Computed values

crystal & symmetry & theory & result \\
\hline
Fe3NiRh6 & P21/m, No. 11 & r2SCAN & magnetic moment 0.00 μB/atom \\
Sr5CaAl2O8F2 & Fmm2, No. 42 & r2SCAN shifted to the HSE06 gap & refractive index at long wavelengths 1.75; electronic permittivity 3.08; refractive index at 589 nm 1.77; birefringence at long wavelengths 0.008; birefringence at 589 nm 0.009; Abbe number 53 \\
KBaUS4 & I4mm, No. 107 & r2SCAN+rVV10 & formation energy -1.86 eV/atom \\
Rb2PbO3 & Pnma & r2SCAN & electron mass (along a) 0.38 m_e; electron mass (along b) 0.60 m_e; electron mass (along c) 0.63 m_e \\
Ag2V3TeS6 & Amm2, No. 38 & r2SCAN & mean Bader basin volume (Ag) 20.2 Å³; mean Bader basin volume (V) 9.1 Å³; mean Bader basin volume (Te) 29.0 Å³; mean Bader basin volume (S) 19.8 Å³ \\
NaPb2NpBr8 & P2/m, No. 10 & r2SCAN+U & field gradient Vzz (Na) 0.142 ×10²¹ V/m²; field gradient's asymmetry (Na) 0.98; quadrupole coupling size (Na) 0.358 MHz; highest NQR line (Na) 0.205 MHz; field gradient Vzz (Pb) -6.08 ×10²¹ V/m²; field gradient's asymmetry (Pb) 0.92 \\
K3Tl3SnO8 & R-3m, No. 166 & r2SCAN & nearest neighbours (Sn–O) 2.11 Å; nearest neighbours (Tl–O) 2.27 Å; nearest neighbours (K–O) 2.73 Å \\
Cs2PbCe2Se6 & C2/m, No. 12 & r2SCAN+rVV10 & hole mass (along b) 2.3 m_e; hole mass (at 2° from a) 2.4 m_e; hole mass (at 2° from the normal to the ab plane) 22 m_e \\